Simulation summary

RuIrCuAl(1 1 0) surface (P4mm), 6.1 Å film | r2SCAN+D3(BJ) | density of states within about 0.2 eV of the Fermi level 0.928 states/eV per atom
Zr2Ni2GeSb(1 1 0) surface (I-42d), 4.2 Å film | HSE06 hybrid DFT | density of states within about 0.2 eV of the Fermi level 0.830 states/eV per atom
Zr8NO2, slab cut parallel to the (10-10) plane, about 12 Å thick (on the ordered crystal's own axes), with S for the outermost O | r2SCAN meta-GGA | density of states within about 0.2 eV of the Fermi level 0.823 states/eV per atom
HfTiSe4 (C2/m), ultrathin sheet, 2 layers | DFT-LDA | density of states within about 0.2 eV of the Fermi level 0.186 states/eV per atom
Cu2HgGeSe2Te2 (Fmm2) | DFT-LDA | density of states within about 0.2 eV of the Fermi level 0.089 states/eV per atom
MoRh3Al2 (P4/mmm), (110) surface, 8.1 Å film | HSE06 hybrid DFT | density of states within about 0.2 eV of the Fermi level 0.303 states/eV per atom
HfRuSb(1 1 0) surface (F-43m), 13.2 Å film | HISS | density of states within about 0.2 eV of the Fermi level 0.625 states/eV per atom
ScZr2Co(1 1 0) surface (Pnma), 7.6 Å film | HSE06 hybrid DFT | density of states within about 0.2 eV of the Fermi level 0.854 states/eV per atom
SrScSn (P4/nmm), (100) surface, 4.8 Å film | HSE06 hybrid DFT | density of states within about 0.2 eV of the Fermi level 1.468 states/eV per atom
TiIrGe(11-20) surface (P-6m2), 6.4 Å film | HSEsol | density of states within about 0.2 eV of the Fermi level 0.477 states/eV per atom
MgTaIr2 (P4/mmm) | optB86b-vdW | density of states within about 0.2 eV of the Fermi level 0.582 states/eV per atom | mean Fermi velocity 5.599 10⁵ m/s
La3Y2Au3(0 1 0) surface (Immm), 8.0 Å film | DFT (PBEsol) | density of states within about 0.2 eV of the Fermi level 1.262 states/eV per atom
CaCu2GaGe (Imm2) | r2SCAN+SOC | density of states within about 0.2 eV of the Fermi level 0.362 states/eV per atom
CaIn2Ir4Ge4, (001) film, about 13 Å thick (on the ordered crystal's own axes) | DFT (PBEsol) | density of states within about 0.2 eV of the Fermi level 0.427 states/eV per atom
Zr5VRu4(1 1 0) surface (P4/mmm), 6.8 Å film | r2SCAN meta-GGA | density of states within about 0.2 eV of the Fermi level 0.779 states/eV per atom | spin polarisation near the Fermi level -2.81 % | largest spin moment on one atom 2.747 μB
Ca5Zn4Ga(1 0 1) surface (P4/mmm), 3.5 Å film | r2SCAN+SOC (remark: doubtful) | density of states within about 0.2 eV of the Fermi level 0.907 states/eV per atom
NbW4Mo (Amm2), (010) surface, 6.3 Å film | HSE06 hybrid DFT (remark: doubtful: the cells may differ in a second way, such as a distortion that only some of them made, so their differences needn't come from the stated change) | density of states within about 0.2 eV of the Fermi level 0.606 states/eV per atom
La2RuIr3(10-10) surface (P6_3/mmc), 9.4 Å film | r2SCAN meta-GGA | density of states within about 0.2 eV of the Fermi level 0.767 states/eV per atom
β-diniobium carbide(10-10) surface (P-31m), 20.2 Å film | DFT (PBEsol) | density of states within about 0.2 eV of the Fermi level 0.533 states/eV per atom
MgZrRh (Pnma), (001) surface, 8.2 Å film | HSE06 hybrid DFT | density of states within about 0.2 eV of the Fermi level 0.621 states/eV per atom
Mn3Ni2(1 0 1) surface (P4/mmm), 10.8 Å film | r2SCAN+rVV10 | density of states within about 0.2 eV of the Fermi level 0.470 states/eV per atom | spin polarisation near the Fermi level -31.04 % | largest spin moment on one atom 4.234 μB
V5WRu4(1 1 0) surface (P4/mmm), 4.2 Å film | BEEF-vdW (remark: doubtful) | density of states within about 0.2 eV of the Fermi level 1.092 states/eV per atom
Nb2CN(11-20) surface (P3m1), 7.7 Å film | WC | density of states within about 0.2 eV of the Fermi level 0.477 states/eV per atom
Ti2MoCu (P4/mmm) | DFT (PBEsol) | density of states within about 0.2 eV of the Fermi level 0.957 states/eV per atom | mean Fermi velocity 3.262 10⁵ m/s | shear modulus (Hill average) 46.67 GPa | Young's modulus (Hill average) 127.4 GPa | elastic constant C11 241.4 GPa | elastic constant C12 144.4 GPa
WMoGe2(11-20) surface (P-6m2), 6.3 Å film | optB88-vdW | density of states within about 0.2 eV of the Fermi level 0.668 states/eV per atom
Fe2NiAs (I4/mmm) | DFT-LDA | density of states within about 0.2 eV of the Fermi level 0.507 states/eV per atom | mean Fermi velocity 3.733 10⁵ m/s | spin polarisation near the Fermi level -16.19 % | largest spin moment on one atom 2.665 μB
RuRh2Ga3 (P-3m1), (10-10) surface, 11.0 Å film | HSE06 hybrid DFT | density of states within about 0.2 eV of the Fermi level 0.323 states/eV per atom
ZrAu2Al2 (P4/nmm) | r2SCAN+SOC | density of states within about 0.2 eV of the Fermi level 0.406 states/eV per atom
HfZr4C4N(1 1 0) surface (I4/mmm), 9.3 Å film | HSEsol | density of states within about 0.2 eV of the Fermi level 0.133 states/eV per atom
Ag2Cu (P4/nmm), (100) surface, 9.9 Å film | DFT (PBEsol) | density of states within about 0.2 eV of the Fermi level 0.301 states/eV per atom
RhCoP (P4/nmm) | DFT (PBEsol) | density of states within about 0.2 eV of the Fermi level 0.776 states/eV per atom
Mg5Pt6Al(0 0 1) surface (Immm), 6.2 Å film | r2SCAN meta-GGA | density of states within about 0.2 eV of the Fermi level 0.376 states/eV per atom